DFT results

When a surface Al atom (bonded to 3 O, and to C of the adsorbate; 0.8 Å below the adsorbate-free surface's top heavy atom) beside intact adsorbed CF2 on a-Al2O3 functionalized with OH at 7.2 groups/nm² (adsorbed at a surface density of 0.90 × 10¹⁴ per cm²) is calculated with PBEsol ΔSCF on r2SCAN+rVV10 geometries (remark: its lab check passed, but had no case like this; one small patch, and a learned potential made the glass; the surface is metastable, as it has a lower form; at best metastable, as a reacted form is lower; a bond of the surface opens), the core-level Al 2p3/2 binding-energy shift (relative to the substrate's own line) is -0.35 eV.
When a surface Al atom (bonded to 6 Ru and 3 Al, and to C and S of the adsorbate; 0.2 Å below the adsorbate-free surface's top heavy atom) beside reacted thiophene (rearranged) on bare, unpassivated (110) RuAl (adsorbed at a surface density of 1.00 × 10¹⁴ per cm²) is calculated with r2SCAN ΔSCF on r2SCAN+rVV10 geometries (remark: its lab check passed, but had no case like this; other products may be lower), the core-level Al 2p3/2 binding-energy shift (relative to the substrate's own line) is 0.57 eV, the initial-state part of the Al 2p3/2 shift (relative to the substrate's own line) is 0.54 eV and the final-state (screening) part of the Al 2p3/2 shift (relative to the substrate's own line) is 0.03 eV.
We ran r2SCAN ΔSCF on r2SCAN+rVV10 geometries on a surface Al atom (bonded to 6 Ni and 2 Al, and to N of the adsorbate; 0.2 Å above the adsorbate-free surface's top heavy atom) beside intact adsorbed HNEtMe on bare NiAl(110) (coverage 1.08 per nm²) (remark: its lab check passed, but had no case like this) and found that its core-level Al 2p3/2 binding-energy shift (relative to the substrate's own line) is 0.29 eV, its initial-state part of the Al 2p3/2 shift (relative to the substrate's own line) is 0.41 eV and its final-state (screening) part of the Al 2p3/2 shift (relative to the substrate's own line) is -0.12 eV.